{"compound": "L21 SnCo2V", "method": "LDA", "calculated band gap [eV]": 0.0}
{"compound": "LiAuTe4", "space_group": "P2/c, #13", "method": "PBE+rVV10L", "remark": "doubtful: so small a gap may close between the k-points", "calculated band gap [eV]": 0.0}
{"compound": "CdAuLu6", "space_group": "Pm-3, #200", "system": "at 6 GPa", "method": "PW91", "calculated band gap [eV]": 0.0}
{"compound": "Cd2MgS3", "space_group": "P63mc, #186", "system": "at 6 GPa", "method": "HSE06@PBE", "calculated band gap [eV]": 2.8}
{"compound": "BaSiO3 (barium metasilicate)", "space_group": "Amm2, #38", "system": "+2% biaxial strain in the (001) plane, other dimensions held", "method": "RPBE", "calculated band gap [eV]": 2.4}
{"compound": "MgZn4SeTe4", "space_group": "Imm2", "method": "rSCAN", "calculated band gap [eV]": 1.7}
{"compound": "TaZrSi2", "space_group": "Pmm2, #25", "method": "PBEsol", "calculated band gap [eV]": 0.0}
{"compound": "AlBN2", "space_group": "P3m1", "system": "+2.25% shear strain between [1-100] and [11-20]", "method": "GW (G₀W₀@PBE)", "calculated band gap [eV]": 5.6}